Task: estimate the SevenNet-0 (machine-learned potential) result for neutral V_N in 3C-aluminum nitride (32-atom cell, N-rich).
Answer: ΔEf 5.72 eV

Task: estimate the PBE0@PBE result for the (001) surface of K3Cl2Br (Immm) (6.9 Å film).
Answer: ionization potential 6.87 eV